| Crystal | Space group | Case | Functional | Remark | Highest optical phonon frequency at Γ [1/cm] |
|---|---|---|---|---|---|
| BiIn3S2Te4 | R3m | on the lattice of BiSc3S2Te4 | r2SCAN+D3(BJ) | without LO-TO splitting | 245 |
| pyrochlore-type scandium disilicate | - | - | HSE | without LO-TO splitting | 889 |